{"compound": "alpha-alumina", "system": "copper–gallium defect pair (Cu_{i}–Ga_{Al}), charge state +3, total spin 1, approximate point group C1", "method": "DD-PBE0 on HSE06 geometries", "combined contribution of all aluminum atoms to the net spin magnetisation [electrons]": -0.01, "combined contribution of all copper atoms to the net spin magnetisation [electrons]": 1.04, "combined contribution of all gallium atoms to the net spin magnetisation [electrons]": 0.00, "combined contribution of all oxygen atoms to the net spin magnetisation [electrons]": 0.97}
{"compound": "wurtzite AlN", "space_group": "P63mc", "system": "C on N's site next to Ge on Al's site, charge +1, spin 1/2, about Cs symmetry", "method": "PBEsol on HSE06 geometries", "combined contribution of all aluminum atoms to the net spin magnetisation [electrons]": 0.11, "combined contribution of all carbon atoms to the net spin magnetisation [electrons]": 0.51, "combined contribution of all germanium atoms to the net spin magnetisation [electrons]": 0.00, "combined contribution of all nitrogen atoms to the net spin magnetisation [electrons]": 0.38}